r2SCAN+rVV10 gives a neutral Se vacancy in Cs2PbSe2 (P21/c) a change in total supercell magnetisation on introducing a vacancy of 0.00 μB.
DFT-r2SCAN predicts that a neutral N vacancy in Co3VN4 (P-43m) has a change in total supercell magnetisation on introducing a vacancy of 0.82 μB.
DFT-r2SCAN gives a neutral N vacancy in Ti4NbN5 (I4/mmm) a change in total supercell magnetisation on introducing a vacancy of 0.00 μB.
DFT-r2SCAN gives a V_Nb^{×} center in LiNbO2 (R3m, No. 160) a change in total supercell magnetisation on introducing a vacancy of 1 μB.
DFT-r2SCAN gives a V_N^{×} center in Be49C17N10 (F-43m, No. 216) a change in total supercell magnetisation on introducing a vacancy of 1 μB.
DFT-r2SCAN predicts that a V_O^{×} center in CuPaO4 (I4/mcm, No. 140) has a change in total supercell magnetisation on introducing a vacancy of 0.67 μB.
DFT-r2SCAN gives a V_O^{×} center in CaTeO4 (Pbcn, No. 60) a change in total supercell magnetisation on introducing a vacancy of 0.00 μB.
DFT-r2SCAN gives a V_S^{×} center in NaSr3SiS3 (Pban, No. 50) a change in total supercell magnetisation on introducing a vacancy of 0.00 μB.